Simulation summary

substitutional chlorine impurity (Cl_O) in an amorphous oxide of In and Zn in the atomic ratio 1:3, on O site, pre-defect bond distances 2.02 Å to Zn and 2.11/2.11/2.45 Å to In by DD-PBE0 (remark: a learned potential made the glass; not checked against measurements; one site in one model) => ΔE_rxn of O vacancy filling (½Cl2 reference, charge +2 → +1, E_F = E_C, negative when favored) -1.02 eV